otherwise clean InAs(110), reaction AsH3(g) + CH3* → AsH2* + CH4(g) (exchange with a surface group; the molecule's H atom bonds to the surface group's C atom, and the rest of the molecule stays on the surface) at a surface In atom, a neighbouring As bears H, 1.57 nm² cell by transition-state theory on HSE06-D3(BJ)//r2SCAN+rVV10 (remark: not checked against measurements) => log10 of the rate of crossing the barrier in s⁻¹ (from the gas at 1 Torr, per free site, 400 °C) 0.6, log10 of the rate of crossing the barrier in s⁻¹ (from the gas at 1 Torr, per free site, 550 °C) 0.9, log10 of the rate of crossing the barrier in s⁻¹ (from the gas at 1 Torr, per free site, 700 °C) 1.1, log10 of the rate constant of crossing the barrier in s⁻¹ (from the adsorbed state, 400 °C) 4.8, log10 of the rate constant of crossing the barrier in s⁻¹ (from the adsorbed state, 550 °C) 6.0, log10 of the rate constant of crossing the barrier in s⁻¹ (from the adsorbed state, 700 °C) 6.9